## W (wolfram) in Im-3m, ordered Pb-for-W substitution (1 per 16 W sites), neutral W15Pb cell of symmetry Pm-3m, in tension along [100], other stresses relaxed
DFT (r2SCAN) results
remark: not checked against measurements; earlier instabilities weren't tested
ideal tensile strength (first peak of the true stress): 23.1 GPa
engineering tensile strain at the peak stress: 17.5 %
change in the ideal tensile strength from the pure host's: -28.5 %

## fluorinated m-HfO2(-111) with 18.3 F/nm², reaction Hf* + 4 F* + 3 HBr(g) → Hf vacancy + HfFBr3(g) + 3 HF(g) at a top Hf atom (originally bonded to 6 F; already out on the surface, 6.3 Å from its lattice site), in a rebuilt form of the surface, 1.31 nm² cell
RPBE//r2SCAN+rVV10 results
remark: r2SCAN+rVV10 missed its lab check on which materials etch; the surface has many rebuilt forms, and lower ones may exist; the surface is metastable, as it has a lower form
overall reaction energy per atom removed: 1.59 eV

## Al(CH2CHCH2)I2 adsorbed on Al-terminated NiAl(100)
rev-vdW-DF2 results
zero-point energy change on adsorption: -0.03 eV
net Bader charge on the adsorbate: -2.44 e
work function change on adsorption (one adsorbate per 1.0 nm²): 0.01 eV
highest harmonic wavenumber of the adsorbate: 2964 cm-1

## Si0.5Ge0.5(100)-(2×1):Cl (one Cl per dimer atom), etch step (*Ge)2GeCl2 + HCl(g) → (*Ge)GeCl3 + *GeH (HCl breaking the Ge-Ge back bond; once the site has reacted with 1 HCl), at the Ge that starts bonded to Cl at 2.17, Cl at 2.18, Ge at 2.45 and Ge at 2.46 Å, whose 2.46 Å bond breaks, 1.22 nm² cell
r2SCAN+rVV10 results
remark: includes the strain of a crowded layer; its k-points omit Γ, so the gap may be too wide; one random arrangement of the alloy
highest occupied level of the slab (before the step, relative to vacuum): -6.32 eV
lowest unoccupied level of the slab (before the step, relative to vacuum): -4.81 eV

## antipolar orthorhombic (Pbca) HfO2 with N on 3.12% of the anion sites and compensating vacancies on 1.56% of the O sites, clamped to the polar phase's (001) plane at -2% biaxial strain, in its own lowest orientation, Hf32O61N2 cell
DFT (LDA) results
remark: not checked against measurements
energy relative to the polar Pca21 film: -48.3 meV per formula unit

## zinc-blende GaAs in F-43m, interstitial Ta, in its lowest form at each charge
DFT (r2SCAN) results
relaxation volume (charge +1, Fermi level at the valence band top): 14.9 Å³
relaxation volume (charge +1, Fermi level at the conduction band bottom): 32.7 Å³
slope of the formation energy with tensile biaxial strain in the (001) plane (charge +1, Fermi level at the valence band top): -77 meV/%
slope of the formation energy with tensile strain under uniaxial stress along [110] (charge +1, Fermi level at the valence band top, minimum over orientations): -47 meV/%
slope of the formation energy with tensile strain under uniaxial stress along [110] (charge +1, Fermi level at the valence band top, maximum over orientations): -29 meV/%

## tetragonal (P4mm) PbTiO3(001) sandwiched between short-circuited Pt(001) electrodes, 17 cation planes thick, ending in TiO2, fcc Pt strained to fit the film, abrupt single-domain model, with Al in place of all the outermost cations at its top interface, polarized toward the top interface, planes counted from the interface that the polarization points away from
r2SCAN+rVV10 results
remark: not checked against measurements
out-of-plane polar cation-anion offset in cation plane 13: 0.29 Å
out-of-plane polar cation-anion offset in cation plane 14: 0.37 Å
out-of-plane polar cation-anion offset in cation plane 15: 0.29 Å
out-of-plane polar cation-anion offset in cation plane 16: 0.36 Å
out-of-plane polar cation-anion offset in cation plane 17: 0.05 Å

## amorphous oxide of In and Zn in the atomic ratio 1:2, Zn atom (bonded to 4 O; 2.45 Å from the defect) at interstitial H (charge -1; as a hydroxyl; nearest metals In at 2.4 Å, Zn at 2.5 Å, Zn at 2.5 Å, In at 2.6 Å and Zn at 3.4 Å)
DFT (r2SCAN) results
remark: such values missed their lab check; a learned potential made the glass; it may ionize in a larger cell; metals trap two of the electrons, and in HSE06 such forms are almost never as stable as charge +1
quadrupole coupling C_Q of ⁶⁷Zn: -16.3 MHz
field-gradient asymmetry η: 0.28

## adsorbed AlClI → adsorbed AlI + adsorbed Cl on θ-CuAl2(101) with Al/Cu termination
harmonic transition-state theory on r2SCAN+rVV10//rev-vdW-DF2 results
remark: the same calculation in rev-vdW-DF2 missed its lab check on barriers; the surface itself rearranges
log10 of the forward rate constant in s⁻¹ (200 °C): 8.5
log10 of the forward rate constant in s⁻¹ (300 °C): 9.2
log10 of the forward rate constant in s⁻¹ (400 °C): 9.6
log10 of the backward rate constant in s⁻¹ (300 °C, per site at unit coverages): 8.3

## hydroxylated (101) face of α-cristobalite SiO2 with 4.9 OH nm⁻² present as single silanols, band of the bend of OH bonded to Hf and Si (one mode per cell) at the reacting site after the step O-HfI3* + H2S → O-HfI2(SH)* + HI (earlier: HfI4 binds at O-H and loses I as HI), 1.6 nm² cell
DFT-PBEsol results
remark: such values missed their lab check in r2SCAN+rVV10; the product may have lower forms
harmonic wavenumber: 1100 cm-1

## cubic yttrium sesquioxide in Ia-3, Ca substituting for Y next to a missing O atom, charge 0, spin 1/2, on the Y site with 6 O at a mean 2.28 Å, about C1 symmetry, nucleus: O with 4 Y at 2.23 to 2.30 Å, 2.23 Å from the atom with the most spin
hybrid DFT (HSE06) results
principal ¹⁷O hyperfine value (smallest in size): -6.43 MHz
principal ¹⁷O hyperfine value (middle in size): -6.47 MHz
principal ¹⁷O hyperfine value (largest in size): -11.3 MHz
core-polarization part of the isotropic ¹⁷O hyperfine coupling: 1.18 MHz

## amorphous oxide of In and Zn in the atomic ratio 1:5, O atom (neighbours Zn at 1.90 Å (which has 4 O), Zn at 2.02 Å (3 O), In at 2.10 Å (6 O), In at 2.37 Å (4 O); 3.08 Å from the defect) at an O vacancy holding one H (charge -1; as H on metal; the missing O was bonded to 4 Zn; nearest metals Zn at 1.9 Å, Zn at 1.9 Å, Zn at 2.0 Å, Zn at 2.5 Å and In at 3.0 Å)
HSE06 on r2SCAN geometries results
remark: such values missed their lab check; a learned potential made the glass; it may ionize in a larger cell; metals trap two of the electrons, and in HSE06 such forms are almost never as stable as charge +1
quadrupole coupling C_Q of ¹⁷O: 2.96 MHz
field-gradient asymmetry η: 0.75

## TiSi2O6 (amorphous), one He atom, at one cell's lowest site, centred 2.76 Å from the nearest atom of the undisturbed glass, closest contact He to O 2.84 Å
rev-vdW-DF2 on r2SCAN+rVV10 geometries results
remark: not checked against measurements; a learned potential made the glass; bonds of the glass change; counted from a lower form of the glass
solution energy (from the free gas, negative if bound): -0.04 eV

## reaction Rh(cyclo[CCH2CH2CHCHCH2CH2CH])(Cp)* → Rh(Cp)* + cyclo[CCH2CH2CHCHCH2CH2CH]* on Rh(100)
harmonic transition-state theory on rev-vdW-DF2 results
remark: this method missed its lab check on barriers; the barrier may be too low, as DFT didn't follow the whole path; the barrier may be far too high, as the path may not begin at the reactant's lowest pose
log10 of the backward rate constant in s⁻¹ (300 °C, per site at unit coverages): 4.6

## Si(001)-2×1 with all other surface sites capped by H, band of the bend of SiH bonded to three Si (the lower in wavenumber of 2 such; one mode per cell) at the reacting site after the step BH3(g) → BH2* + H* (at neighbouring atoms of two dimers in one row (bare Si and bare Si)), 2.4 nm² cell
DFT-PBEsol results
remark: not checked against measurements; the product may have lower forms
infrared intensity (per cell, field normal to the surface): 0.1 km/mol

## reaction MoF5* + H* → MoF4* + HF* on Mo/Si-terminated tetragonal MoSi2(110)
RPBE//rev-vdW-DF2 results
activation barrier from the separately adsorbed reactants: 1.57 eV

## gas-phase formation of SiH3OCH3 and CH3OH from SiH2(OCH3)2 and H2 by protonolysis
ωB97M-V//ωB97X-D3(BJ) results
reaction enthalpy at 298 K: 106.1 kJ/mol
Gibbs energy of reaction at 100 °C and 1 bar: 88.8 kJ/mol
Gibbs energy of reaction at 200 °C and 1 bar: 83.8 kJ/mol
Gibbs energy of reaction at 300 °C and 1 bar: 79.1 kJ/mol
Gibbs energy of reaction at 400 °C and 1 bar: 74.5 kJ/mol

## wurtzite Al0.67Sc0.33N(0001) capacitor with short-circuited Pt(111) electrodes, 8 cation planes thick, ordered alloy with zigzag chains of the rarer cation, fcc Pt strained to fit the film, abrupt single-domain model, with Nb in place of the metal of the electrode's first plane at its top interface, polarized away from the top interface
TASK on r2SCAN+rVV10 geometries results
remark: not checked against measurements; an electrode reconstructed
out-of-plane electric field in the film (negative if it opposes the polarization): 9.3 MV/cm

## the reaction Mo(C6H6)* → Mo* + C6H6* on Si-terminated Mo5Si3(110)
RPBE//rev-vdW-DF2 results
remark: only an estimate, as no saddle converged; the top lies below the separated reactants or products
activation barrier from the adsorbed reactant: 1.66 eV

## the reaction HCOOH* → HCO* + OH* on Mo(110) precovered with 2.3 acac per nm², 1.75 nm² cell, acac: acetylacetonate
RPBE//rev-vdW-DF2 results
remark: the layer rearranges into a higher form than its reference, and a lower one may exist; the layer rearranges into a lower form than its reference; the layer has a lower arrangement that the search missed
reverse activation barrier from the separately adsorbed products: 2.09 eV

## bond scission Si3H8* → SiH3SiH2SiH2* + H* on Ru/Si-terminated CsCl-structure RuSi(110) bearing 2.1 coadsorbed trimethylenemethane per nm², 0.97 nm² cell, tmm: trimethylenemethane
harmonic transition-state theory on RPBE//rev-vdW-DF2 results
remark: an adsorbate has partly split; it may split as it lands
log10 of the forward rate constant in s⁻¹ (200 °C): -1.1
log10 of the forward rate constant in s⁻¹ (300 °C): 1.3
log10 of the forward rate constant in s⁻¹ (400 °C): 3.0

## Cl diffusion along the coincidence interface of Mo(001) with TiN(001), matched at 8:9 surface cells, rotated by 45°, TiN strained by -0.7% and -0.7%
DFT (r2SCAN) results
remark: this method missed its lab check; an idealized interface
activation energy including any defect formation (along [010]): 2.58 eV
activation energy including any defect formation (along [-100]): 2.58 eV
activation energy in the easiest direction minus the bulk's: -0.49 eV
activation energy in the easiest direction minus the bulk's, plus the segregation energy: -3.83 eV

## acetylacetone (enol) adsorbed on bare amorphous HfO2, coverage 0.84 per nm², intact
r2SCAN+rVV10 results
remark: one small patch, and a learned potential made the glass; at best metastable, as a reacted form is lower in r2SCAN+rVV10
deformation energy of the surface: 1.59 eV
deformation energy of the adsorbate: 3.03 eV
interaction energy of the deformed adsorbate and surface: -7.01 eV
nonlocal dispersion term of the adsorption energy: -0.53 eV

## monoclinic (P21/c) Hf0.5Zr0.5O2 with Sc on 6.25% of cation sites and H on 3.12% of anion sites, stress-free, one quasi-random Hf15Zr15Sc2O62H2 cell
DFT-PBEsol results
remark: not checked against measurements
energy relative to the polar Pca21 phase: -60.1 meV per formula unit

## amorphous In-Ga-Zn oxide (In:Ga:Zn = 1:3:6), O atom (bonded to 1 Ga and 3 Zn; 3.19 Å from the defect) at an O vacancy (charge +2; the missing O was bonded to 1 Ga and 2 Zn; nearest metals Zn at 1.8 Å, Ga at 2.4 Å, Zn at 2.5 Å, Zn at 2.7 Å and Ga at 2.8 Å)
HSE06 on r2SCAN geometries results
remark: such values missed their lab check; a learned potential made the glass; includes a lasting rearrangement of the glass
quadrupole coupling C_Q of ¹⁷O: -2.86 MHz

## R3m InGaZnO4 with I substituted for 1.56% of the O atoms (7.7×10²⁰ cm⁻³), crystal with Ga and Zn in separate layers, periodic array of neutral dopants, site beside 1 Ga and 3 Zn, at the undoped r2SCAN lattice, no spin-orbit coupling
LAK on r2SCAN geometries results
remark: not checked against measurements
dopant scattering potential for electrons (rms matrix element times cell volume, between states 0.60 Å⁻¹ apart and 1.09 eV from the band edge): 11 eV Å³

## In-Ga-Zn oxide (amorphous, 4:1:1 metal atomic ratio), O atom (bonded to 3 In; 3.11 Å from the defect) at an O vacancy (charge 0; the missing O was bonded to 2 In and 1 Ga; nearest metals In at 1.3 Å, In at 1.9 Å, Ga at 2.6 Å, Zn at 3.1 Å and In at 3.9 Å)
DFT (r2SCAN) results
remark: not checked against measurements; a learned potential made the glass; with the core hole its sign may differ
initial-state O 1s binding-energy shift (relative to its element's mean in the defect-free film): -0.45 eV
initial-state O 1s binding-energy shift (relative to the same atom without the defect): 0.06 eV

## the first transition state in the aqueous cleavage of the Si-Si bond of Si(OH)3-SiF3 (a cluster model of silicon) by OH⁻, 3 further explicit waters, etchant at 1 mol/L, associative path; at this point: Si-O forms and 2 H transfers
B3LYP-D4/C-PCM results
Si-Si distance (bond to the leaving group): 2.364 Å
magnitude of the imaginary frequency: 156 cm-1
Si-O distance (forming bond): 2.227 Å
angle between the forming bond and the bond to the leaving group: 176 degrees

## 3C-SiC in F-43m, interstitial Co, charge +1, 2 unpaired electrons, no free-carrier scattering, 1e20 defects/cm³
HSE06 (partly with r2SCAN force constants) + T-matrix and Boltzmann transport results
remark: the same calculation in r2SCAN missed its lab check on dopants that give free carriers; the defect's scattering is probably a little low; leaves out scattering by the defect's spin or reorientation; from a small supercell, whose images affect the defect strongly
mean phonon-defect scattering rate from the force-constant change alone (2 THz): 0.13 ns⁻¹
mean phonon-defect scattering rate from the force-constant change alone (3 THz): 0.75 ns⁻¹
mean phonon-defect scattering rate from the force-constant change alone (4 THz): 3.0 ns⁻¹
mean phonon-defect scattering rate from the force-constant change alone (6 THz): 31 ns⁻¹
mean phonon-defect scattering rate from the force-constant change alone (8 THz): 100 ns⁻¹
mean phonon-defect scattering rate from the force-constant change alone (12 THz): 99 ns⁻¹

## monoclinic ZrO2 in P21/c, Cl on O's site next to interstitial F, charge -1, spin 1/2, on the O site with 3 Zr at a mean 2.09 Å, about C1 symmetry
DD-PBE0 on HSE06 geometries results
net spin on all the Cl atoms: 0.02 electrons
net spin on all the F atoms: 0.01 electrons
net spin on all the O atoms: 0.27 electrons
net spin on all the Zr atoms: 0.71 electrons

## amorphous oxide of In and Ga in the atomic ratio 1:5, Ga atom (bonded to 4 O; 3.45 Å from the defect) at interstitial H (charge -1; as H on metal; nearest metals Ga at 1.5 Å, In at 2.3 Å, Ga at 2.3 Å, Ga at 3.5 Å and Ga at 3.5 Å)
LAK on r2SCAN geometries results
remark: such values missed their lab check; a learned potential made the glass; usually not the lowest form at this charge; includes a lasting rearrangement of the glass
quadrupole coupling C_Q of ⁷¹Ga: 29.2 MHz

## O vacancy with added F near the interface of SiO2 on the polar faces of 4H-SiC (model 3), 0.8 Å into the amorphous SiO2 from interface 1, the Si face, (0001), of 4H-SiC against SiO2
DFT (r2SCAN) results
remark: one site in one model; its depth differs with its charge; not checked against measurements
binding energy (positive if bound) relative to a free F atom (charge +1 before and after): 6.97 eV
binding energy (positive if bound) relative to a free F atom (Fermi level at the VBM of 4H-SiC): 5.58 eV